Calculated properties

PET-OMat-S (machine-learned potential) predicts that Au$_2$CoSnS$_4$ (#121) has a mean atomic volume of 22.5 A^3/atom.
SevenNet-l3i5 (machine-learned potential) gives Sn$_3$Si$_7$ (#119) (+1.5% axial strain in the [110] direction) a mean atomic volume of 24.6 A^3/atom.